DFT results

Sn substituting for In in Ca2Zn4InGa3 [P-4m2] (1 in 4) was studied in r2SCAN (remark: doubtful), where its ΔE_sub equals 0.15 eV.
Within PBEsol, a Ta_Nb center in NbWSi3C5 [P3m1, No. 156] (1 in 4) is found to have a lattice parameter a of 3.133 angstrom, a lattice parameter c of 13.51 angstrom, an average distance from the dopant site to its 4 nearest neighbors of 2.075 angstrom and a lattice volume change on a per-atom basis of 0.031 %.
Within HSEsol, the (001) surface of VAlF5 [Immm] (7.6 Å film) is found to have a magnetic moment of 0.43 μB per atom.
The (110) facet of Ta5Rh [P4/mmm, No. 123] (9.2 Å film) was studied in HSE06, where its calculated energy gap equals 0.00 eV.
A neutral Sb-on-Al antisite (next to 3 As and 1 Sb) in Ga5Al2As4Sb3 [P1] (42-atom cell) was studied in r2SCAN (remark: doubtful), where its total magnetic moment per cell equals 0.222 μ_B and its largest atomic spin magnetic moment equals 0.036 μ_B.
Within optB86b-vdW, an Al_Si center in CuInSiO4 [Imma, No. 74] (1 in 6) is found to have a total magnetic moment per cell of 0.932 μ_B and a largest atomic spin magnetic moment of 0.202 μ_B.
A Sn_P center in ordered Ga0.75Al0.25P [I-42m, No. 121] (1 in 16) was studied in AM05 (remark: doubtful: it includes the strain energy of another functional's geometry), where its ΔE_sub equals 2.20 eV.
A Br_Se center in MgCdZn2Se4 [I-42m, No. 121] (1 in 16) was studied in PBEsol, where its calculated max. energy gap near EF equals 1.181 eV and its calculated E_LUMO − E_HOMO equals 0.000 eV.